Simulation summary

According to r2SCAN+rVV10, CsEuZnSe3 (Cmcm) has an average Bader volume of Cs of 38.0 Å^3, an average Bader volume of Eu of 18.4 Å^3, an average Bader volume of Zn of 14.6 Å^3 and an average Bader volume of Se of 37.8 Å^3. At the r2SCAN meta-GGA level, HfMoGa (No. 74) shows an average Bader volume of Hf of 15.8 Å^3, an average Bader volume of Mo of 19.3 Å^3 and an average Bader volume of Ga of 16.6 Å^3. At the r2SCAN meta-GGA level, HfSe (No. 194) shows an average Bader volume of Hf of 15.3 Å^3 and an average Bader volume of Se of 23.1 Å^3. At the r2SCAN+rVV10 level, C14H38N4NiO10 (No. 2) shows an average Bader volume of N of 9.9 Å^3, an average Bader volume of H of 4.7 Å^3, an average Bader volume of Ni of 9.0 Å^3, an average Bader volume of C of 8.1 Å^3 and an average Bader volume of O of 17.4 Å^3. According to r2SCAN+U+rVV10, UTiBr6 (No. 12) has an average Bader volume of U of 20.5 Å^3, an average Bader volume of Ti of 11.9 Å^3 and an average Bader volume of Br of 36.2 Å^3. At the r2SCAN+U level, Cu2InIrO6 (No. 15) shows an average Bader volume of Cu of 11.3 Å^3, an average Bader volume of In of 11.9 Å^3, an average Bader volume of Ir of 11.1 Å^3 and an average Bader volume of O of 12.1 Å^3. At the r2SCAN meta-GGA level, La2Rh4GeSi3 (P-4m2) shows an average Bader volume of La of 20.0 Å^3, an average Bader volume of Rh of 19.9 Å^3, an average Bader volume of Ge of 15.4 Å^3 and an average Bader volume of Si of 14.3 Å^3. At the r2SCAN meta-GGA level, Sr5Ga2Sb (I4/mcm) shows an average Bader volume of Sr of 24.7 Å^3, an average Bader volume of Ga of 44.6 Å^3 and an average Bader volume of Sb of 63.0 Å^3.